DFT results

Compound	Symmetry	Case	Functional	Work function [eV]
tetragonal V5GaAl2	I4/mmm	(100) surface, slab thickness = 3.7 Å	BEEF-vdW	4.48
VMn3Te8	-	two-dimensional structure	optB88-vdW	4.95
monoclinic Sc2Ni6Si	C2/m	(100) surface, slab thickness = 8.3 Å	r2SCAN+rVV10	4.09
tetragonal V5Cr4Ni	P4/mmm	(101) surface, slab thickness = 5.7 Å	r2SCAN meta-GGA	3.75
RuGaO4	-	thin film exposing the (001) face, approximately 8 Å in thickness, {101}-oriented with respect to the parent tetragonal axes	v2-sregTM	6.05
orthorhombic VIr2Al8	Immm	(001) surface, slab thickness = 11.1 Å	r2SCAN meta-GGA	4.67
rhombohedral Mo2AlC	R3m	(11-20) surface, slab thickness = 4.5 Å	r2SCAN+SOC	3.93
half-Heusler ZrNiBi	-	(110) surface, slab thickness = 6.6 Å	HSE06 hybrid DFT	3.94